{"formula": "c-BN", "case": "V_B–Mg_B complex, charge -1, spin 1/2, about C1 symmetry, nucleus: B with 4 N at 1.53 to 1.58 Å, 1.53 Å from the atom with the most spin", "xc": "r2SCAN on HSE06 geometries", "remark": "the ground state is unsure; in a test radical the isotropic part was over 25% off the all-electron value", "isotropic ¹¹B hyperfine coupling a [MHz]": -18.2, "axial ¹¹B hyperfine coupling b (A∥ = a + 2b) [MHz]": 2.64}